Calculated properties

With r2SCAN, we obtain for CaCdHf2O6 (R-3, No. 148) a modulus of rigidity (G) of 57 GPa and a Young modulus of 151 GPa.

With HSE06, we obtain for SrPt2O5 (P42/mnm, No. 136) a calculated E_g^dir of 2.19 eV.

Calculations on HgW2Se2S2 (P-3m1, No. 164) (carriers: both) with HSE06 yield a m_h* in the lightest direction (HSE06) of 0.27 m_0, a largest principal hole effective mass (HSE06) of 21.25 m_0, an assured valence-band density of states effective mass at the HSE06 level of 1.05 m_0, a hole Fermi surface complexity factor (HSE06) of 4.1, an assured valence-band Fermi surface complexity factor N_v*K* from HSE06 of 4.1 and a min[E_VB1(k) − E_VB2(k)] for the top two valence bands near the VBM (HSE06) of 0.90 eV.

When Mn3Ga (P63/mmc) is measured, the ordered moment is 2.4 μB (D0_19, for Mn). When Mn3Ga (D0_19, P63/mmc) is measured, the saturation magnetisation is 0.0591 T (300 K, sputtered film on Ru (0001)). With r2SCAN, we obtain for D019 Mn3Ga (P63/mmc, No. 194) a maximum on-site magnetic moment of 3.76 μB, a net magnetization of 0.77 T, an unsigned degree of spin polarisation at E_F of 5 % and a ferromagnetic stabilization energy relative to the lowest competing magnetic order of -94 meV per magnetic atom.

Calculations on Nd7O8Te2 (I4mm, No. 107) with r²SCAN+D4 yield a cell volume per atom of 21 Å^3/atom.

With HSE06, we obtain for NaSrAlH2F4 (P3, No. 143) a calculated E_g^dir of 4.90 eV and a calculated band-gap energy (incl. SOC) of 4.90 eV.

With r2SCAN, we obtain for a (21-32)-oriented ThNi2Ir3 surface (P6/mmm, No. 191) (no spin) a surface energy of 2.4 J m-2.

Calculations on interstitial H in B9C2N9 (R3m) with r²SCAN, against HSE06's band edges yield a donor transition level below the conduction band minimum of 1.63 eV, an energy of the defect's acceptor level (E_VBM = 0) of 3.43 eV, a min(E_T − E_V, E_C − E_T) for the deepest defect level of 1.63 eV and a H⁺ interstitial formation energy at the valence band edge of 1.27 eV.